Calculated properties

Ag2S (Cmcm); r2SCAN+rVV10 (remark: without LO-TO splitting); ω<sub>max</sub>(Γ): 280 cm-1
lutetium metaphosphate (Cc); r2SCAN (remark: without LO-TO splitting); ω<sub>max</sub>(Γ): 1329 cm-1
SnHgRb₂Te₄ (I4̄2m); HSEsol (remark: without LO-TO splitting); ω<sub>max</sub>(Γ): 197 cm-1
Sr<sub>2</sub>ZnS<sub>3</sub> (Pnma, orthorhombic); r2SCAN (remark: without LO-TO splitting); ω<sub>max</sub>(Γ): 330 cm-1
CdIn<sub>2</sub>Se<sub>4</sub> (I-42m, tetragonal); r2SCAN+rVV10 (remark: without LO-TO splitting); ω<sub>max</sub>(Γ): 218 cm-1
CsAsF<sub>4</sub> (P2<sub>1</sub>, monoclinic); r2SCAN (remark: without LO-TO splitting); ω<sub>max</sub>(Γ): 650 cm-1
Zn<sub>2</sub>SiO<sub>4</sub> (Pnma, orthorhombic); HSE06 (remark: without LO-TO splitting); ω<sub>max</sub>(Γ): 960 cm-1
double perovskite Sr2AlTaO6 (Fm-3m); r2SCAN0 (remark: without LO-TO splitting); ω<sub>max</sub>(Γ): 901 cm-1